Simulation summary

Task: estimate the PW91 result for the neutral Se vacancy (V_{Se}) (next to 2 Sn and 1 Zr) in a sheet of zirconium tin selenide (ZrSnSe4) (periodic cell with 36 atoms).
Answer: WF 5.65 eV

Q: What does PBEsol give for the (0 1 0) surface of tantalum niobium nitride (TaNb2N3) [Amm2, No. 38] (t_film = 4.4 Å)?
A: The WF is 4.00 eV.

Q: What does PBE give for the (010) surface of Ni2GeSi [P21/m] (6.8 Å film)?
A: The WF is 4.62 eV.

Q: What does PBE give for the C14 VBe2(10-10) surface [P63/mmc, No. 194] (t_film = 11.3 Å)?
A: The WF is 3.79 eV.